Ba4SnSiO8 in Pm; r²SCAN; calculated smallest direct gap 3.941 eV